First-principles data

Q: What does r2SCAN+D3(BJ) give for tetragonal GaPSe4 [#112]?
A: The lowest optical phonon at the zone centre (negative if imaginary) is 46.02 cm⁻¹.